First-principles data

We ran PBE0-D3(BJ)//ωB97X-D3(BJ) on the gas-phase ligand exchange Cu(acac)2 + SiH3N(CH3)2 → Cu(N(CH3)2)(acac) + SiH3OC(CH3)(CHC(CH3)(O)) (acac: acetylacetonate) (remark: not checked against measurements; the saddle lies below the separated products) and found that its activation enthalpy at 298 K relative to the separated reactants on the doublet surface is 72.8 kJ/mol. We ran r2SCAN-D4//PBE0-D3(BJ) on the gas-phase reaction SiMe3Et → SiHMe3 + C2H4 (remark: not checked against measurements) and found that its one-step enthalpic barrier at 298 K is 360.6 kJ/mol.